When PtAu [P4/nmm] is calculated with EAM (force field), the total energy with respect to the CuPt structure type is -76.10 meV per atom.